AcZn2PN4 (I-42m), +2.25% biaxial strain in the (100) plane, other dimensions held | HSE | calculated lowest direct band-gap energy E_dir: 2.870 eV
MgPb3SnS5 (R3m) | rVV10 (remark: doubtful: the gap is so narrow that the bands may be crossed or inverted) | calculated lowest direct band-gap energy E_dir: 0.350 eV